Calculated properties

crystal, space group, method, result
monoclinic Hf₂V₄Zn₃C₃, C2/c, DFT-r2SCAN, average Bader volume per Hf atom 14.0 Å^3; average Bader volume per V atom 9.8 Å^3; average Bader volume per Zn atom 17.2 Å^3; average Bader volume per C atom 11.3 Å^3
NaSn2SbBr8, P2/m, r2SCAN+rVV10, average Bader volume per Na atom 9.7 Å^3; average Bader volume per Sn atom 23.5 Å^3; average Bader volume per Sb atom 20.6 Å^3; average Bader volume per Br atom 39.5 Å^3